First-principles data

With WC, we obtain for RbKLiBi in P2₁/m an electron effective mass m* of 0.10 mₑ. With DFT (PBEsol), we obtain for IrPtAl₂ in Cmme a B0 of 213 GPa. Calculations on Sc₂InSe in R3m with hybrid DFT (HSE06) yield an atomic volume of 22.4 A^3/atom. With PBEsol+DMFT, we obtain for Ru₃Sb in P6₃/mmc a largest local d moment surviving at long times in the paramagnet of 0.270 μ_B, a largest instantaneous d-shell magnetic moment of 1.550 μ_B and a ratio of the quasiparticle effective mass to the band mass of 1.336. With DFT (r2SCAN), we obtain for SrGe₂Te₃ in P-3m1 (lattice parameters set to SrSn₂Te₃ values) a calculated direct gap Eg,dir of 1.378 eV. Calculations on TiAuIn in F-43m with DFT (r2SCAN) yield an elastic stiffness coefficient c44 of 57.09 GPa, a polycrystalline Poisson's ratio ν (Hill average) of 0.327, a speed of sound (longitudinal, polycrystalline) of 4.337 km/s, an aggregate shear-wave velocity VS of 2.199 km/s and a Debye temperature ΘD from the average sound velocity of 266.9 K. Calculations on CaLiBi in I4/mmm with DFT (r2SCAN) yield an a-axis length of 4.500 angstrom, a lattice parameter c of 16.52 angstrom, a ρ of 5.083 g/cm3 and a ⟨dNN⟩ of 3.126 angstrom. With r2SCAN+D3(BJ), we obtain for scheelite-type ScVO₄ ((001)-plane biaxial strain: -1.5%) a lowest zone-centre optic mode frequency (negative when imaginary) of 178.7 cm-1, an orientationally averaged electronic relative permittivity εr,∞ of 5.541, an isotropically averaged refractive index n(λ → ∞) of 2.354 and a linear birefringence (e-ray index minus o-ray index) of -0.160. With hybrid DFT (HSE06), we obtain for HfSeH₂ in I4mm a calculated band gap of 1.09 eV. Calculations on Mg₂In₃GaO₈ in R-3m (biaxially strained by -3.6% in the (11-20) plane, cell otherwise fixed) with DFT (r2SCAN) (remark: without LO-TO splitting) yield a highest optical phonon frequency at Γ of 694 cm-1. Calculations on KNaCd₂Bi₂ in P4mm with DFT (PBEsol) yield a B0 of 22 GPa. With DFT-LDA, we obtain for TaAs in I41md a calculated band gap of 0.00 eV.